Computed values

At the PET-MAD-S 1.6 (machine-learned potential) level, Au3Cu7 (C2/m) shows an atomic volume of 13 Å3/atom. At the DFT (r2SCAN) level, IrAl8 (I4/mmm) (pressure: 10 GPa) shows an atomic volume of 14 Å3/atom. At the DFT (PBEsol) level, delafossite YCuO2 (R-3m) (biaxial ε∥ = +2.4%, (10-10) plane) shows an atomic volume of 15 Å3/atom. At the PET-OMat-S (machine-learned potential) level, Sr2V2O5 (Pmmm) shows an atomic volume of 14 Å3/atom. At the hybrid DFT (HSE06) level, Be2Zn5S7 (R3m) (+1% biaxial strain in the (0001) plane) shows an atomic volume of 19 Å3/atom. At the MACE-MPA-0 (machine-learned potential) level, Cs2NaSmCl6 (Fm-3m) shows an atomic volume of 33 Å3/atom. According to DFT (PBEsol), Au2HgSiSeTe3 (P1) has an atomic volume of 29 Å3/atom. At the DFT (PBEsol) level, Ge3Pb4C3 (R3m) shows an atomic volume of 21 Å3/atom.